DD-RSH-CAM gives fluorine incorporated on the selenium sublattice (F_Se) in gamma-InSe [R3m] (substitutional site 3a, coordination number 3 with In ligands, mean bond length at the site 2.65 Å) a minimum F–In interatomic distance in charge state +1 of 2.34 Å, a displacement of F from the lattice site in charge state +1 of 0.92 Å, a minimum F–In interatomic distance in charge state -1 of 2.04 Å and a displacement of F from the lattice site in charge state -1 of 1.00 Å.